Calculated properties

r2SCAN+rVV10 predicts that the reaction W-O + H2 → W-H + H-O of one molecule with one W-O bond in amorphous WO3 (at one 1.7 Å bond picked for a low product, with the attacked W bonded to 4 O, and the leaving O to 1 W, at the transition state) (remark: a learned potential made the glass; its cells are open ones, with large voids; reducing the cations instead may be far more favourable; the attacked bond doesn't fully break) has a Bader effective charge of the W being attacked of 2.88 e, a Bader charge on the leaving O atom of -0.96 e, a Bader charge of the molecule-derived attacking H of -0.36 e and a Bader charge on the transferred H atom of 0.47 e.